Computed values

At the rev-vdW-DF2 level, a 3-atom Al cluster on bare β-Si$_3$N$_4$(0001) (lowest-energy geometry found, no chemical reaction with the support) (remark: the same calculation in r2SCAN+rVV10 missed its lab check; the surface is metastable, as it has a lower form) shows an average adatom–adatom binding energy per atom of the cluster, isolated-adatom reference (positive = attractive) of -0.09 eV, an energy to remove one atom from the cluster as an isolated adatom of 0.40 eV, an E$_{form}$ per atom (vs. bulk metal) of -1.05 eV and a cluster binding energy per atom with respect to atoms in vacuum (> 0 if bound) of 4.40 eV.
At the r2SCAN+rVV10 level, a 6-atom Au cluster on TiN(111), with a full layer of O in the places of the next N (lowest form found, unreacted with the surface) (remark: this method missed its lab check; a larger cell may hold a lower, longer shape; rests on an intact structure that is metastable against reacting with the surface; an idealized termination) shows an average adatom–adatom binding energy per atom of the cluster, isolated-adatom reference (positive = attractive) of 1.78 eV, an energy to remove one atom from the cluster as an isolated adatom of 2.09 eV, a dissociation energy into adsorbed 4-atom and 2-atom clusters of 2.25 eV and a dissociation energy into adsorbed 3-atom and 3-atom clusters of 1.80 eV.